compound  symmetry  method  shear modulus [GPa]  Young's modulus [GPa]  Poisson ratio  density [g/cm³]  hydrostatic bulk modulus [GPa]  universal anisotropy index
FeRh8  I4/mmm  r2SCAN  141  358  0.27  11.9  263  0.40